Calculated properties

Mg3B4 [R-3m] by rev-vdW-DF2 -> formation energy -0.12 eV per atom